Computed values

amorphous HfO$_{2}$ surface at a coverage of 6.7 OH per nm², N atom (bonded to H and 2 C, and to Hf of the surface) of intact adsorbed HNMe2, surface coverage 0.84 nm⁻² by r²SCAN ΔSCF on r²SCAN+rVV10 geometries (remark: its lab check passed, but had no case like this; one small patch, and a learned potential made the glass) -> core-level N 1s binding energy (from the vacuum level of the adsorbate-free surface, calibrated to one measured line) 404.76 eV